Q: What does r²SCAN give for Sr2CoAl2O6 [C2/m]?
A: The ⟨dNN⟩ (Al site, 3-fold coordination) is 1.696 Å.